Computed values

Q: What does PET-OMAD-S (machine-learned potential) give for Ta2NbMoC4 [Cm]?
A: The frequency of the lowest Γ-point optical mode (negative values denote imaginary frequencies) is 99.88 cm-1.

Task: estimate the SevenNet-0 (machine-learned potential) result for SrCaHf2O6 [P4/mmm].
Answer: frequency of the lowest Γ-point optical mode (negative values denote imaginary frequencies) -129.5 cm-1